Calculated properties

Sr₁₂Pb₄Po₃Te₁₃ (space group Im-3m, cubic)
functional: an optimally tuned hybrid (PBE-based)
short-range HFX fraction α_SR (tuned): 33.8 %
⟨r²⟩ − ⟨r⟩² of the Wannier function used for tuning: 4.77 Å²

Ti₂Se₃ (space group R-3, rhombohedral)
functional: r²SCAN
largest local moment: 0.76 μB
saturation magnetic polarisation J_s: 0.00 T
magnetic energy difference ΔE = E_other − E_FM (lowest-energy other order): -12.8 meV per magnetic atom

Sc₂Fe₃Si (space group P6₃/mmc, hexagonal), (0001) surface
functional: GGA-PBEsol
workfunction: 3.3 eV

antifluorite Mg2Ge (space group Fm-3m), (111) surface
functional: r²SCAN
ionization potential: 3.3 eV

ScRu₃Ge (space group P4/nmm, tetragonal)
functional: r²SCAN
density: 8.92 g/cc
formation energy ΔE_cp relative to the most competing phases: 110 meV/atom
E_coh per atom: 5.76 eV atom⁻¹
DOS at the Fermi level: 0.67 per eV per atom

Cu₃Sc₅S₄ (space group R-3m, rhombohedral), (01-15) surface
functional: r²SCAN
remark: perhaps lowered by a distortion
E_surf: 0.9 J/m^2

CuCdO₂ (space group I4₁/a, tetragonal)
functional: r²SCAN
density: 7.52 g/cc
formation energy ΔE_cp relative to the most competing phases: 135 meV/atom
E_coh per atom: 3.54 eV atom⁻¹

Ge₂Bi₅ (space group C2/m, monoclinic)
functional: r²SCAN+rVV10
cell volume per atom: 31 Å3/atom

La₆Gd₂O₁₁ (space group P6₃mc, hexagonal)
functional: r²SCAN
cell volume per atom: 17 Å3/atom

MAX-phase Ti₂AlN
functional: HSE
cell volume per atom: 13 Å3/atom

B2 HfOs, (210) surface
functional: r²SCAN
workfunction: 4.0 eV

BaAl₂ZrO₆ (space group C2/c, monoclinic)
functional: r²SCAN
cell volume per atom: 14 Å3/atom

PaIr₃B₂ (space group P6/mmm, hexagonal)
functional: r²SCAN
formation enthalpy: -0.7 eV atom⁻¹

Y₈Cu₄MnFe₃O₂₀ (space group Pm, monoclinic)
functional: r²SCAN+U
density: 5.05 g/cc
formation energy ΔE_cp relative to the most competing phases: 24 meV/atom

MnScAlSe₄ (space group P3m1, trigonal)
functional: HSE
calculated energy gap: 0.0 eV

Mn₃VO₄ (space group Cmmm, orthorhombic), start: HSE06
functional: spin-polarised G0W0@HSE06
separation between the conduction band edge and the lowest unoccupied d level in G₀W₀ starting from HSE06: 1.82 eV

Ti₃VRu₈Ge₄ (space group Pm-3m, cubic), double counting: fixed, bands: r2scan, kelvin: 600
functional: r²SCAN+DMFT at 600 K with a fixed double counting, paramagnetic
band gap of the paramagnetic state from DMFT: 0.0 eV
maximum persistent local magnetic moment along one axis in the paramagnetic state (DMFT): 0.98 μB
largest DMFT instantaneous on-site magnetic moment (z component): 1.94 μB

Ga₂Sn₂O₃ (space group P2₁/m, monoclinic)
functional: r²SCAN+rVV10
density: 6.48 g/cc
formation energy ΔE_cp relative to the most competing phases: 202 meV/atom
E_coh per atom: 4.41 eV atom⁻¹
DOS at the Fermi level: 0.23 per eV per atom

LaCuO3 (space group Pnma)
functional: r²SCAN+U
density: 7.20 g/cc
formation energy ΔE_cp relative to the most competing phases: 14 meV/atom

LaAlSi₂ (space group P3m1, trigonal)
functional: r²SCAN
net spin moment: 0.0 μB per atom

BPN2 (space group Pmn21)
functional: r²SCAN
density: 3.15 g/cc
formation energy ΔE_cp relative to the most competing phases: 214 meV/atom
E_coh per atom: 5.43 eV atom⁻¹

TaVS₂ (space group P6₃/mmc, hexagonal)
functional: r²SCAN+rVV10
largest local moment: 1.93 μB
saturation magnetic polarisation J_s: 0.00 T
absolute value of the spin polarization at E_F: 0.00 %
magnetic energy difference ΔE = E_other − E_FM (lowest-energy other order): -243 meV per magnetic atom

BiSbCl₈ (space group P-1, triclinic)
functional: rev-vdW-DF2
density: 3.22 g/cc
formation energy ΔE_cp relative to the most competing phases: 21 meV/atom

La2O2Se (space group I4/mmm)
functional: r²SCAN+rVV10
formation energy ΔE_cp relative to the most competing phases: -114 meV/atom

K2CdO(O2) (space group Cc), (010) surface
functional: r²SCAN+rVV10
E_surf: 0.5 J/m^2

FeTa₃N₆ (space group P-1, triclinic)
functional: r²SCAN
formation enthalpy: -1.0 eV atom⁻¹

Cr2Mn3H5 (space group C2/m), (112) surface
functional: r²SCAN
E_surf: 1.3 J/m^2

Cu₂PtRuO₅ (space group P2/m, monoclinic)
functional: r²SCAN
formation enthalpy: -0.8 eV atom⁻¹

YNi₂Au₃ (space group Pm, monoclinic)
functional: the learned potential PET-OMATPES, at its own relaxed structure and not DFT's
volume after relaxation with a machine learning potential: 16.94 Å3/atom
E_f (MLIP energies, MLIP-relaxed geometries): -0.450 eV atom⁻¹
MLIP energy above competing phases (MLIP-relaxed structures): 63 meV/atom

Cu₃SnO₅ (space group C2/c, monoclinic)
functional: r²SCAN+U
remark: the magnetic order is undecided
largest local moment: 0.69 μB
saturation magnetic polarisation J_s: 0.00 T
magnetic energy difference ΔE = E_other − E_FM (lowest-energy other order): -14 meV per magnetic atom

ZrAg3Si (space group C2/m)
functional: r²SCAN
cell volume per atom: 18 Å3/atom

ZrSn₂S₄ (space group C2/m, monoclinic)
functional: HSE
calculated energy gap: 0.6 eV